Calculations on thorium orthogermanate (ThGeO4) in I4_1/amd, #141 with HSE06 yield a theoretical direct gap Eg^dir of 5.99 eV and a theoretical band gap including spin-orbit coupling of 5.73 eV.
Calculations on Sr3Al2O6 in I4/mmm with derived from AMSET without the carriers' screening of phonons (r2SCAN's bands fitted to HSE06's, with spin-orbit coupling), and from the phonons' Boltzmann equation (r2SCAN) yield an n-type zT_max at 900 K with κ_lat extrapolated from 300 K of 0.0667.
With r²SCAN, we obtain for Al3RhTb2 in R-3m, #166 an electrical resistivity of a square nanowire 8 nm wide at 300 K (r2SCAN) of 41.1 micro-ohm cm.
With r²SCAN, we obtain for AlZnAsSe in Pmm2, #25 a volume of 23 Å^3/atom.
With r²SCAN, we obtain for Ni2Lu5Sb in I4/mcm, #140 an elastic shear modulus of 27 GPa and an E of 72 GPa.
With G0W0@r2SCAN (with r2SCAN's spin-orbit coupling added), we obtain for Re6Cs4S13 in C2/c, #15 a theoretical minimum direct band gap (G0W0+SOC) of 2.52 eV and a theoretical G₀W₀+SOC gap difference Eg(direct) − Eg(fundamental) of 0.00 eV.
With r2SCAN+rVV10, we obtain for Sn2OF5 in C2/m, #12 a theoretical density of 5.16 g cm⁻³, an energy above the convex hull of competing phases of -13 meV/atom and an atomisation energy per atom of 4.31 eV atom⁻¹.
With r²SCAN, we obtain for the (010) surface of Mn3Co3Ga2 in Pmmm a γ_surf of 1.9 J/m2.
Calculations on ThSbTe in P4/nmm, #129 with the Boltzmann equation for a metal (r2SCAN, scaled by Ziman's formula, with PBEsol's spin-orbit correction) yield a phonon-limited resistivity at 77 K from the Ziman formula (r2SCAN, including any spin-orbit correction) of 6.61 micro-ohm cm.
With r2SCAN, harmonic, we obtain for AlSbB2O6 in R-3, #148 a lowest zone-center optical phonon frequency from r2SCAN (imaginary modes shown as negative) of 122 cm^-1, an ω_max(Γ) (r2SCAN, no LO-TO splitting) of 1261 cm^-1, a lowest phonon frequency at cell-doubling wave vectors from r2SCAN (negative values denote imaginary modes) of -21 cm^-1, a max. imag. phonon freq. (r2SCAN, listed as negative, 0 if none) of -21 cm^-1 and a phonon cutoff frequency from r2SCAN of 1384 cm^-1.
With r²SCAN, we obtain for chalcopyrite zinc silicon nitride a volume of 10 Å^3/atom.
With r²SCAN, we obtain for CuPt6Mn in Fm-3m, #225 a theoretical density of 18.19 g cm⁻³ and an atomisation energy per atom of 5.46 eV atom⁻¹.
With rev-vdW-DF2, we obtain for Bi2SrSe4 in R-3m, #166 a theoretical density of 6.60 g cm⁻³ and an energy above the convex hull of competing phases of 29 meV/atom.
With r2SCAN+rVV10, we obtain for Sn3Hg3La2 in Pmmm, #47 a volume of 26 Å^3/atom.
Calculations on B2 AgMg in Pm-3m, #221 with PBEsol yield an electron-phonon resistivity at 300 K along the direction of highest conductivity of 3.74 micro-ohm cm, a resistivity anisotropy ρ_max/ρ_min of 1.00, an electron-phonon resistivity at 77 K in the Ziman approximation of 0.73 micro-ohm cm, a relative temperature coefficient of the electron-phonon resistivity, d(ln ρ)/dT, at 300 K of 0.352 % per K, a τ_Drude(300 K) of 18.0 fs and an unscreened plasma energy ħω_p calculated with the PBEsol functional of 8.52 eV.
Calculations on zinc aluminate spinel in Fd-3m, #227 with r²SCAN yield a κL along the highest-κ direction at 300 K (r2SCAN, BTE) of 29.19 W m-1 K-1.